DFT results

G₀W₀@r2SCAN + r2SCAN+rVV10 relaxation energies run on wurtzite cadmium sulphide, B_{i} (remark: a lower state may be missing; a doubtful quasiparticle; not converged with the cell's size; not checked against measurements) finished: (+/0) donor level above the valence band = 2.33 eV
DD-r2SCAN run on diamond-cubic germanium, V_{Ge}–N_{Ge}, net spin 1 μB at charge 0 and 0 μB at charge -1 (remark: the spin is unsure; depends on the cell's size) finished: (0/-) acceptor level above the valence band = 0.16 eV, (0/-) acceptor level below the conduction band = 0.55 eV
HSE06 run on zinc-blende ZnS (space group F-43m), V_{S}–V_{S}, in its lowest form at each charge (remark: not checked against measurements) finished: (0/2-) transition level above the valence band = 2.93 eV, pressure coefficient of the (0/-2) charge transition level with respect to the valence band edge = -34 meV/GPa, pressure coefficient of E_C − ε(0/-2) = 97 meV/GPa
dielectric-dependent range-separated hybrid r2SCAN run on B_Se in free-standing monolayer InSe (remark: the defect holds the carrier little better than the perfect sheet does; such values missed their lab check) finished: (2+/+) double donor level above the valence band = 0.02 eV, (2+/+) double donor level below the conduction band = 3.16 eV, position of the +2/+1 defect transition level relative to E_vac = -6.92 eV
G₀W₀@r2SCAN + r2SCAN relaxation energies run on HfO2 (space group Pca21), interstitial Ta (remark: a lower state may be missing; spin-orbit coupling matters here, and is left out; less sure for a partly filled d or f shell; the host's gap may be too narrow; not converged with the cell's size; not checked against measurements) finished: (+/-) transition level above the valence band = 5.21 eV
r²SCAN run on zinc-blende gallium arsenide (space group F-43m), V_{Ga}, net spin 2 μB at charge -1 and 1 μB at charge -2 (remark: this method missed its lab check) finished: (-/2-) double acceptor level above the valence band = 0.38 eV, (-/2-) double acceptor level below the conduction band = 0.58 eV
HSE06 on r2SCAN geometries run on molybdenum interstitial in amorphous Nb2O5, mean over cells' lowest sites (remark: not checked against measurements; a learned potential made the glass) finished: (6+/5+) transition level above the valence band = 2.43 eV, (5+/2+) transition level above the valence band = 3.32 eV, (2+/+) double donor level above the valence band = 3.35 eV, (+/0) donor level above the valence band = 3.69 eV
DD-r2SCAN run on low quartz (silica), Hg_{Si}, net spin 1 μB at charge +1 and 0 μB at charge 0 (remark: it has rearranged away from the named sites; the same atoms are lower as another defect) finished: (+/0) donor level above the valence band = 2.39 eV, (+/0) donor level below the conduction band = 8.19 eV
r2SCAN with HSE06 band edges run on wurtzite GaN (space group P63mc), Ru on Ga's site (remark: less sure for a partly filled d or f shell; a charge may not be stable; an unsure finite-size correction; the host's gap may be too narrow) finished: (3+/2+) triple donor level above the valence band = 0.15 eV, (3+/2+) triple donor level below the conduction band = 3.06 eV
HSE06 run on H-adatom-decorated vanadium-on-Mo defect in unsupported monolayer MoTe2 (2H phase) (remark: the same atoms are lower as another defect; such values missed their lab check) finished: (+/0) donor level above the valence band = -0.05 eV, (+/0) donor level below the conduction band = 1.62 eV, position of the +1/0 defect transition level relative to E_vac = -5.26 eV, (0/-) acceptor level above the valence band = 1.15 eV, (0/-) acceptor level below the conduction band = 0.42 eV, position of the 0/-1 defect transition level relative to E_vac = -4.07 eV
r2SCAN+rVV10 on r2SCAN geometries run on zinc interstitial in amorphous Si4O5N2, mean over cells' lowest sites (remark: not checked against measurements; a learned potential made the glass; charge or spin leaves the guest in some cells) finished: (2+/+) double donor level above the valence band = 1.28 eV, (+/0) donor level above the valence band = 1.71 eV
G₀W₀@r2SCAN + r2SCAN+rVV10 relaxation energies run on 2H-MoS2 (space group P63/mmc), Si on S's site (remark: not converged with the cell's size; not checked against measurements) finished: (-/2-) double acceptor level above the valence band = 1.16 eV